TPSS predicts that Sn<sub>2</sub>Ge<sub>2</sub>SeTe<sub>3</sub> (Cm, monoclinic) (remark: doubtful: it includes the strain energy of another functional's geometry) has an enthalpy of formation of -0.24 eV atom⁻¹.

PBE+U gives Gd<sub>3</sub>Fe<sub>4</sub>Ge<sub>4</sub> (Immm, orthorhombic) an a-axis lattice constant of 4.261 angstrom, a unit-cell parameter b of 6.713 angstrom and a unit-cell parameter c of 13.75 angstrom.